## In2GaSbAs2 (11-20) surface [P3m1], 6.5 Å slab
PBEsol results
mean distance to the nearest neighbour: 2.589 Å
distance between the film's outermost nuclei: 5.225 Å
shortest distance between two atoms: 2.469 Å

## CoCu (001) surface [P2/m], 12.1 Å slab
PBEsol results
mean distance to the nearest neighbour: 2.406 Å
distance between the film's outermost nuclei: 10.26 Å
shortest distance between two atoms: 2.362 Å

## KYF4 [R-3m], (11-20) surface, 10.1 Å film
PBE results
mean distance to the nearest neighbour: 2.280 Å
distance between the film's outermost nuclei: 8.699 Å
shortest distance between two atoms: 2.120 Å

## alpha-germanium selenide, 2D form, 1 monolayer
rev-vdW-DF2 results
mean distance to the nearest neighbour: 2.542 Å
height between the outermost atoms: 2.590 Å
lattice constant a: 3.959 Å
lattice constant b: 4.240 Å

## Ga2SeS [R3m], 2D form, thickness of 3 layers
PBE+D3(BJ) results
mean distance to the nearest neighbour: 2.419 Å
height between the outermost atoms: 20.39 Å
mean spacing of the layers: 7.822 Å

## NiSi (nickel monosilicide) [Pmmn], (010) facet, 9.8 Å slab
PBEsol results
mean distance to the nearest neighbour: 2.311 Å
distance between the film's outermost nuclei: 8.194 Å
shortest distance between two atoms: 2.264 Å

## TiFeS2 [P-3m1], (10-10) surface, 5.8 Å film
PBE results
mean distance to the nearest neighbour: 2.379 Å
distance between the film's outermost nuclei: 4.781 Å
shortest distance between two atoms: 2.344 Å

## WRuO4 (010) surface [Cmmm], 10.3 Å slab
PBEsol results
mean distance to the nearest neighbour: 1.942 Å
distance between the film's outermost nuclei: 9.542 Å
shortest distance between two atoms: 1.924 Å

## TiMo5 (101) surface [P4/mmm], 9.0 Å slab
PBE results
mean distance to the nearest neighbour: 2.623 Å
distance between the film's outermost nuclei: 7.603 Å
shortest distance between two atoms: 2.526 Å

## Pb3STe2 (100) surface [I4/mmm], 11.1 Å slab
PBEsol results
mean distance to the nearest neighbour: 2.984 Å
distance between the film's outermost nuclei: 9.148 Å
shortest distance between two atoms: 2.856 Å

## hexagonal Laves phase zirconium dialuminide (10-10) surface, 4.6 Å slab
PBE results
mean distance to the nearest neighbour: 2.728 Å
distance between the film's outermost nuclei: 3.365 Å
shortest distance between two atoms: 2.519 Å

## RuCuAl4 [I422], (100) surface, 11.9 Å film
r2SCAN results
mean distance to the nearest neighbour: 2.478 Å
distance between the film's outermost nuclei: 9.951 Å
shortest distance between two atoms: 2.413 Å